Simulation summary

monoclinic Bi5SbS3Te6 [Cm], freestanding sheet, 1L by r2SCAN+D3(BJ) (remark: doubtful) => ionization potential 5.33 eV
half-Heusler TaCoSn, (110) slab, 8.3 Å slab by HSE06 => ionization potential 4.54 eV
trigonal Al2AsSb [P3m1], (11-20) slab, 4.2 Å slab by r²SCAN => ionization potential 5.68 eV
orthorhombic Sr2OTe [Cmcm], (110) slab, 12.2 Å slab by r2SCAN+D3(BJ)-ATM => ionization potential 4.53 eV
orthorhombic InSbSe3 [Pnma], (100) slab, 5.0 Å slab by PBEsol => ionization potential 5.29 eV
trigonal ScSiTe3 [P-31m], freestanding sheet, 1L by r2SCAN+rVV10 => ionization potential 5.62 eV
orthorhombic Cs2Te3 [Cmc2_1], (110) slab, 13.7 Å slab by PBEsol => ionization potential 4.04 eV
trigonal Si4CGe3 [P3m1], (11-20) slab, 7.4 Å slab by rev-vdW-DF2 => ionization potential 5.09 eV
cubic Sr2RuH6 [Fm-3m], (110) slab, 8.0 Å slab by HISS => ionization potential 5.19 eV
orthorhombic In2TeS [Pmn2_1], (110) slab, 6.3 Å slab by PBEsol => ionization potential 5.17 eV
monoclinic CaTiF6 [C2/m], (100) slab, 12.3 Å slab by LDA => ionization potential 9.49 eV
Cs2NaFeCl6 double perovskite [Fm-3m], (110) surface, 10.9 Å film by r²SCAN => ionization potential 6.60 eV
SnGeSSe3 [P21/m], sheet, 2 layers by LDA => ionization potential 6.04 eV
tetragonal AgCd2GaSe4 [I-42m], (100) slab, 15.0 Å slab by HISS => ionization potential 6.83 eV
TiS2I2, substitutional hafnium impurity at the titanium site (HfTi) in a sheet, 1/8 substitution by PBEsol => ionization potential 5.80 eV
monoclinic HgZn4SeTe4 [Cm], (010) slab, 8.6 Å slab by PBEsol+D3(BJ) => ionization potential 5.28 eV